Simulation summary

When Heusler MnRu2Si [Fm-3m] (under biaxial strain of -1.5% in the (001) plane) is calculated with PET-OMat-S (machine-learned potential), the energy relative to the unstrained cell is 6.643 meV/atom and the mean in-plane stress, positive in tension is -5.557 GPa.

We ran PET-MAD-S 1.6 (machine-learned potential) on phoenicochroite (CrPb2O5) (uniaxially strained by -0.8% along [100]) and found that its energy relative to the unstrained cell is 0.223 meV/atom and its uniaxial stress, positive in tension is -0.540 GPa.

When a free-standing 2D crystal of nickel oxide (-2.4% in-plane uniaxial strain perpendicular to the shortest lattice vector) is calculated with PET-OMat-S (machine-learned potential), the energy relative to the unstrained cell is 3.427 meV/atom and the uniaxial stress, positive in tension is -1.264 N/m.

We ran EAM (force field) on TaWCo6 [P-6m2] (+2% biaxial strain in the (10-10) plane, other dimensions held) and found that its energy relative to the unstrained cell is 9.273 meV/atom and its mean in-plane stress, positive in tension is 5.784 GPa.